- monoclinic ordered ZnSiAs1.5P0.5 (C2), hole transport: HSE06+SOC 300 K Seebeck coefficient when doped to 1e+18 carriers per cubic centimeter 398 uV/K, 300 K Seebeck coefficient when doped to 1e+19 carriers per cubic centimeter 224 uV/K, 300 K Seebeck coefficient when doped to 1e+20 carriers per cubic centimeter 114 uV/K, 300 K Seebeck coefficient when doped to 1e+21 carriers per cubic centimeter 46 uV/K
- orthorhombic Ba2SrO3 (Fddd): r2SCAN meta-GGA average energy of the polar longitudinal-optic modes 51 meV
- monoclinic CuAlSeS (Cc): r2SCAN meta-GGA ε_∞ 6.47, ε_ion 1.96, optical index n 2.54, refractive index anisotropy (Δn) 0.042, sub-gap reflectivity R 0.190, electronic part of the polarisability (α_el) 12.3 Å³ per formula unit
- tetragonal Ba2Ca2As2O (I4/mmm), hole transport: HSE06+SOC 600 K Seebeck coefficient when doped to 1e+18 carriers per cubic centimeter 479 uV/K, 600 K Seebeck coefficient when doped to 1e+19 carriers per cubic centimeter 285 uV/K, 600 K Seebeck coefficient when doped to 1e+20 carriers per cubic centimeter 125 uV/K, 600 K Seebeck coefficient when doped to 1e+21 carriers per cubic centimeter 57 uV/K
- GaSiS3 (P-31m), at 600 K: r2SCAN+rVV10 lattice heat conductivity 1.8 W/(m·K), lattice thermal conductivity without isotope scattering 1.8 W/(m·K), phonon thermal conductivity for a grain size of 100 nm 1.4 W/(m·K), phonon thermal diffusivity 0.90 mm²/s, isochoric heat capacity Cv 1.99 MJ/(m³ K), anharmonic linewidth/frequency (heat-capacity-weighted, %) 7.4
- tetragonal Ga2Te5 (I4/m), conduction electrons: PBEsol on HSE06 bands+SOC (remark: The mobility isn't shown to be converged with the carriers' mesh of wavevectors) carrier drift mobility in the a direction at room temperature 280 cm²/Vs, 300 K charge-carrier drift mobility parallel to the c-axis 380 cm²/Vs
- monoclinic Sr2PtHfO6 (C2/m), hole transport: HSE06+SOC 300 K Seebeck coefficient when doped to 1e+18 carriers per cubic centimeter 732 uV/K, 300 K Seebeck coefficient when doped to 1e+19 carriers per cubic centimeter 534 uV/K, 300 K Seebeck coefficient when doped to 1e+20 carriers per cubic centimeter 337 uV/K, 300 K Seebeck coefficient when doped to 1e+21 carriers per cubic centimeter 152 uV/K
- Sr3SbN (P63/mmc), at 600 K: r2SCAN+rVV10 cutoff frequency for 50% of the phonon heat transport 58 cm^-1, cutoff frequency for 90% of the phonon heat transport 340 cm^-1
- trigonal YCrIrO6 (P-31c): r2SCAN+U and HSE06 ε_∞ 7.28, ε_ion 13.5, optical index n 2.70, refractive index anisotropy (Δn) 0.559, sub-gap reflectivity R 0.211, electronic part of the polarisability (α_el) 17.5 Å³ per formula unit
- triclinic K2MgMo2O8·2H2O (P-1): r2SCAN meta-GGA electron–LO-phonon coupling constant α_e 5.91, average energy of the polar longitudinal-optic modes 56 meV
- diaboleite (Pb2Cu(OH)4Cl2): r2SCAN+rVV10 averaged Pb self-IFC 106 N/m, averaged Cu self-IFC 217 N/m, averaged O self-IFC 362 N/m, averaged H self-IFC 264 N/m, averaged Cl self-IFC 39 N/m
- cubic Cs2KMoF6 (Fm-3m): r2SCAN+U and HSE06 strongest IR peak position 459 cm^-1, highest infrared intensity among the vibrational modes 1341 km/mol, total IR intensity 1881 km/mol, frequency of the highest polar LO mode 516 cm^-1